{"formula": "MgCp2 adsorbed on bare RuAl(110)", "case": "coverage 1.00 per nm², reacted: split into MgC5H5 (on Al and Ru) and C5H5 (on Ru), 5 Mg-C bonds opened", "xc": "r2SCAN+rVV10", "remark": "this method missed its lab check; other products may be lower", "reactive adsorption energy from the gas (negative if exothermic) [eV]": -2.87}
{"formula": "SiMe3Cl adsorbed on bare Si0.5Ge0.5(100), with buckled dimers (p(2×2))", "case": "coverage 0.82 per nm², reacted: split into SiC3H9 (on Ge) and Cl (on Si), 1 Si-Cl bond opened", "xc": "r2SCAN+rVV10", "remark": "this method missed its lab check; one random arrangement of the alloy; other products may be lower", "reactive adsorption energy from the gas (negative if exothermic) [eV]": -2.00}
{"formula": "NH₂ adsorption complex on O-terminated TiN(111), with the O overlayer continuing the N sublattice at 1 ML and one third of its atoms bonded to H", "case": "coverage 1.08 per nm², reacted: NH3 (with H from the surface, unbound)", "xc": "vdW-DF2", "remark": "not checked against measurements; an idealized termination; other products may be lower", "reactive adsorption energy from the gas (negative if exothermic) [eV]": -3.29}
{"formula": "ClF3 adsorbed on amorphous InGaZnO4 with 6.9 OH per nm²", "case": "coverage 0.86 per nm², reacted: split into OF2Cl (with O from the surface, on In) and F (on In), 1 Cl-F bond opened", "xc": "rev-vdW-DF2//r2SCAN+rVV10", "remark": "not checked against measurements; one small patch, and a learned potential made the glass; the surface is metastable, as it has a lower form; other products may be lower", "reactive adsorption energy from the gas (negative if exothermic) [eV]": -2.21}
{"formula": "CO2 adsorbed on dried amorphous SiO2, with strained, exposed Si and 1.4 free OH per nm²", "case": "coverage 0.69 per nm², reacted: 1 of its O on 1 Si, its C on 1 O, inserted into a surface bond, and in the surface 1 Si-O bond opened and 1 Si-O bond formed", "xc": "HSE06-D3//r2SCAN+rVV10", "remark": "the same calculation in r2SCAN+rVV10 missed its lab check; one small patch, and a learned potential made the glass; the surface is metastable, as it has a lower form; other products may be lower", "reactive adsorption energy from the gas (negative if exothermic) [eV]": -1.04}
{"formula": "GaCl3 adsorbed on Si(100)-(2×1), with one H on each dimer atom", "case": "coverage 0.85 per nm², reacted: 1 of its Cl on 1 Si, its Ga on 1 Si, inserted into a surface bond, and in the surface 1 Si-Si bond opened", "xc": "ωB97M-V//r2SCAN+rVV10", "remark": "not checked against measurements; counts from the monomer, though the vapour can be largely dimers; other products may be lower", "reactive adsorption energy from the gas (negative if exothermic) [eV]": -0.85}
{"formula": "MgCp2 adsorbed on Ge(100)-(2×1), with one Cl on each dimer atom", "case": "coverage 0.78 per nm², reacted: MgC10H10Cl (with Cl from the surface, on Cl and Ge), 4 Mg-C bonds opened", "xc": "r2SCAN+rVV10", "remark": "not checked against measurements; other products may be lower", "reactive adsorption energy from the gas (negative if exothermic) [eV]": -0.99}
{"formula": "HBr on the bare molybdenum (110) surface", "case": "coverage 0.89 per nm², reacted: split into Br (on Mo) and H (on Mo), 1 Br-H bond opened", "xc": "r2SCAN+rVV10", "remark": "this method missed its lab check; other products may be lower", "reactive adsorption energy from the gas (negative if exothermic) [eV]": -3.37}
{"formula": "ClF₃ adsorbed on bare θ-TaN(0001), ending in Ta", "case": "coverage 1.12 per nm², reacted: split into Cl (on Ta) and 3 × F (on Ta), 3 Cl-F bonds opened", "xc": "vdW-DF2", "remark": "the same calculation in r2SCAN+rVV10 missed its lab check; the surface is metastable, as it has a lower form", "reactive adsorption energy from the gas (negative if exothermic) [eV]": -15.70}
{"formula": "CF₃ on the Ru(0001) surface covered by one monolayer of H occupying fcc threefold hollows", "case": "coverage 0.99 per nm², reacted: CHF3 (with H from the surface, unbound)", "xc": "r2SCAN+rVV10", "remark": "not checked against measurements; other products may be lower", "reactive adsorption energy from the gas (negative if exothermic) [eV]": -1.98}
{"formula": "SiH2(NEt2)2 adsorbed on bare W(110)", "case": "coverage 0.67 per nm², reacted: split into SiC8H21N2 (on W) and H (on W), 1 C-H bond opened", "xc": "r2SCAN+rVV10", "remark": "this method missed its lab check; other products may be lower", "reactive adsorption energy from the gas (negative if exothermic) [eV]": -4.36}
{"formula": "HCHO on am-HfO₂ with a surface OH concentration of 6.7×10¹⁴ cm⁻²", "case": "coverage 0.84 per nm², reacted: CH3O2 (with OH from the surface, on Hf)", "xc": "ωB97M-V//r2SCAN+rVV10", "remark": "not checked against measurements; one small patch, and a learned potential made the glass; other products may be lower", "reactive adsorption energy from the gas (negative if exothermic) [eV]": -1.03}